Computed values

1. Zr₂S₃ (R3̄, No. 148): r²SCAN+SOC (remark: doubtful: it includes the strain energy of another functional's geometry) formation energy per atom -1.85 eV atom⁻¹
2. Li2TeS3 (P21/c): HSE06 (remark: doubtful: it includes the strain energy of another functional's geometry) formation energy per atom -0.73 eV atom⁻¹
3. Mg4Ga2N (I41/amd): mBEEF (remark: doubtful: it includes the strain energy of another functional's geometry) formation energy per atom -0.43 eV atom⁻¹
4. BaIr₂In₅ (Immm, No. 71): PET-MAD-S 1.6 (machine-learned potential) formation energy per atom -0.44 eV atom⁻¹